Calculated properties

1. bare silicon (001) surface with a 2×1 reconstruction, band of the Si-Si stretch of SiH2 bonded to two Si (mixed with the motion of the slab's own bonds; the lower in wavenumber of 2 such; one mode per cell) at the reacting site after the step SiH2(g) → SiH2* (at the two atoms of one dimer (bare Si and bare Si)), cell area 2.4 nm²: rev-vdW-DF2 (remark: not checked against measurements; the product may have lower forms; less sure, as it couples to atoms that were held) absolute IR intensity A per cell (E-field perpendicular to the surface) 0.0 km/mol